{"compound": "pair of In2S3 monolayers isostructural with α-In2Se3 and stacked fourfold side to fourfold side as AcBbA (lower) and BcCaB (upper)", "system": "1 GPa pressure applied perpendicular to the layers, first letter is the lowest site, anion sites in capitals", "method": "rev-vdW-DF2", "remark": "not checked against measurements; a layer's own planes slip at some shifts, so it may keep its form only by symmetry", "calculated band gap [eV]": 0.9}
{"compound": "polar Pca2₁ phase of HfO2 with 6.25 cat.% Ho and compensating vacancies on 1.56% of O sites", "system": "zero external stress, random alloy modelled by one Hf30Ho2O63 SQS", "method": "HSE06", "remark": "not checked against measurements; 4f levels left out", "calculated band gap (counting any defect levels) [eV]": 5.0}
{"compound": "Hf0.5Zr0.5O2 (Pca2₁) doped with Sn at 6.25% of the cation sublattice", "system": "on a (001) polar-phase template at -2% epitaxial strain, in its own energetically favored orientation, one Hf15Zr15Sn2O64 quasirandom configuration", "method": "HSE06 on r²SCAN+rVV10 geometries", "remark": "not checked against measurements", "calculated band gap (counting any defect levels) [eV]": 5.5}
{"compound": "Cd-alloyed rock-salt MgO containing 2 Cd in place of Mg per 16 formula units", "system": "one quasi-random cell, stress-free, space group Fmmm", "method": "r²SCAN+rVV10", "remark": "not checked against measurements", "calculated band gap [eV]": 4.2}
{"compound": "coherent periodic TiO2/SiO2 multilayer in the anatase structure with (100)-oriented layers", "system": "stacking: 2/1 cation planes, applied stress: none, space group: P1", "method": "HSE06 on r²SCAN+rVV10 geometries", "remark": "not checked against measurements", "calculated band gap [eV]": 3.8}
{"compound": "polar orthorhombic (Pca21) HfO2 with Ca on 6.25% of the cation sites and compensating vacancies on 3.12% of the O sites", "system": "(111) film at +2% biaxial strain, one quasi-random Hf30Ca2O62 cell, uniform polarization reversal through the tetragonal structure", "method": "HSE06 on r²SCAN+rVV10 geometries", "remark": "the tetragonal structure is distorted", "calculated band gap (at the transition state) [eV]": 5.3}
{"compound": "polar Pca2₁ phase of Hf0.5Zr0.5O2 doped with C on 1.56% of anion sites and compensated by vacancies on 1.56% of O sites", "system": "σ = 0, one Hf16Zr16CO62 SQS supercell, coherent polarization reversal with polar/spacer layer exchange", "method": "HSE06 on r²SCAN+rVV10 geometries", "calculated band gap (at the transition state) [eV]": 3.8}
{"compound": "tetragonal (P42/nmc) ZrO2 with Sc on 3.12% of the cation sites and H on 1.56% of the anion sites", "system": "stress-free, one quasi-random Zr31ScO63H cell", "method": "HSE06 on r²SCAN+rVV10 geometries", "remark": "not checked against measurements", "calculated band gap (counting any defect levels) [eV]": 5.4}
{"compound": "polar orthorhombic HfO2 (space group Pca2_1) with 3.12% of the cations replaced by Ba and 3.12% by Mo", "system": "zero external stress, random alloy modelled by one Hf30BaMoO64 SQS", "method": "HSE06 on r²SCAN+rVV10 geometries", "remark": "not checked against measurements", "calculated band gap (counting any defect levels) [eV]": 2.8}
{"compound": "SnS-type monolayer of Sn2SSe (Sn and S above, Sn and Se below)", "system": "structure relaxed starting from a polar configuration", "method": "HSE06 on r²SCAN+rVV10 geometries", "remark": "not checked against measurements", "calculated band gap [eV]": 1.8}
{"compound": "wurtzite AlN:Zr with 6.25% cation-site substitution and 2.08% of cation sites vacant for charge compensation", "system": "(0001) film, εxx = εyy = +3%, single SQS cell (Al44Zr3N48), lowest unconstrained switching pathway found, 48 f.u. switched", "method": "HSE06 on r²SCAN+rVV10 geometries", "calculated band gap (at the transition state) [eV]": 3.8}
{"compound": "O-deficient, Al-doped monoclinic Hf0.25Zr0.75O2 (P21/c), 6.25% of cation sites holding Al and 1.56% of O sites empty for charge neutrality", "system": "zero external stress, random alloy modelled by one Zr23Hf7Al2O63 SQS", "method": "HSE06 on r²SCAN+rVV10 geometries", "remark": "not checked against measurements", "calculated band gap (counting any defect levels) [eV]": 5.3}
{"compound": "Ca/Ge co-doped rocksalt GaN with 4.17% Ca and 4.17% Ge on the cation sites", "system": "zero external stress, random alloy modelled by one Ga44Ca2Ge2N48 SQS", "method": "HSE06 on r²SCAN+rVV10 geometries", "remark": "this method missed its lab check", "calculated band gap (counting any defect levels) [eV]": 1.7}
{"compound": "polar Pca2₁ phase of ZrO2 with 6.25 cat.% Ca and compensating vacancies on 3.12% of O sites", "system": "on a (001) polar-phase template at 0% epitaxial strain, in its own energetically favored orientation, one Zr30Ca2O62 quasirandom configuration", "method": "HSE06 on r²SCAN+rVV10 geometries", "remark": "not checked against measurements; the best-oriented polar phase is strongly distorted", "calculated band gap (counting any defect levels) [eV]": 5.3}
{"compound": "Mg,Mo:HfO2, orthorhombic Pbcn, 6.25% Mg + 6.25% Mo on cation sites", "system": "zero external stress, random alloy modelled by one Hf28Mg2Mo2O64 SQS", "method": "HSE06 on r²SCAN+rVV10 geometries", "remark": "not checked against measurements", "calculated band gap (counting any defect levels) [eV]": 3.5}
{"compound": "Ruddlesden-Popper Ba4Hf3O10", "system": "(001) film at +2% biaxial strain, space group I4/mmm", "method": "DD-PBE0 on r²SCAN+rVV10 geometries", "remark": "not checked against measurements; functionals give different space groups", "calculated band gap [eV]": 5.5}
{"compound": "Ba,Ta:HfO2, orthorhombic Pbcn, 3.12% Ba + 6.25% Ta on cation sites", "system": "zero external stress, random alloy modelled by one Hf29Ta2BaO64 SQS", "method": "HSE06 on r²SCAN+rVV10 geometries", "remark": "not checked against measurements", "calculated band gap (counting any defect levels) [eV]": 5.6}
{"compound": "a bilayer of BiTeI (Te-Bi-I from the bottom) on BiTeI (I-Bi-Te from the bottom) in AcB AcB stacking", "system": "sites lettered from the bottom, anions in capitals", "method": "r²SCAN+rVV10", "remark": "not checked against measurements", "calculated band gap [eV]": 1.4}
{"compound": "polar Pca2₁ phase of Hf0.5Zr0.5O2 with 6.25 cat.% Sr and compensating vacancies on 3.12% of O sites", "system": "(111) layer under equibiaxial strain of 0%, one Hf15Zr15Sr2O62 special quasi-random cell, domain-wall-free switching through Pbcm with oxygen displaced across the cation layers", "method": "HSE06 on r²SCAN+rVV10 geometries", "calculated band gap (at the transition state) [eV]": 5.0}
{"compound": "wurtzite ZnO with Ge on 4.17% of the cation sites and compensating vacancies on 4.17% of the cation sites", "system": "stress-free, one quasi-random Zn44Ge2O48 cell, uniform polarization reversal through the layered hexagonal structure", "method": "HSE06 on r²SCAN+rVV10 geometries", "calculated band gap (at the transition state) [eV]": 2.6}
{"compound": "RP-phase Sr4Zr3O10", "system": "P21/c film in (001) orientation, strained 0% along both in-plane directions", "method": "DD-PBE0 on r²SCAN+rVV10 geometries", "remark": "not checked against measurements; the Ruddlesden-Popper cell can't hold tilts that may lower it", "calculated band gap [eV]": 5.9}
{"compound": "rock salt Al0.75Sc0.25N with C on 4.17% of the anion sites and O on 4.17% of the anion sites", "system": "zero external stress, random alloy modelled by one Al36Sc12C2N44O2 SQS", "method": "HSE06 on r²SCAN+rVV10 geometries", "remark": "this method missed its lab check", "calculated band gap (counting any defect levels) [eV]": 2.8}
{"compound": "polar orthorhombic (Pca21) Hf0.5Zr0.5O2 with uncompensated vacancies on 1.56% of the O sites", "system": "(111) film at -2% biaxial strain, one quasi-random Hf16Zr16O63 cell, lowest unconstrained path found for polarization reversal in 32 formula units", "method": "HSE06 on r²SCAN+rVV10 geometries", "calculated band gap (at the transition state) [eV]": 2.6}
{"compound": "tetragonal (P42/nmc) ZrO2 with Sc on 12.5% of the cation sites and compensating vacancies on 3.12% of the O sites", "system": "clamped to the polar phase's (111) plane at +2% biaxial strain, in its own lowest orientation, one quasi-random Zr28Sc4O62 cell", "method": "PBEsol", "remark": "not checked against measurements; the tetragonal cell is distorted, and is tetragonal only on average", "calculated band gap (counting any defect levels) [eV]": 3.9}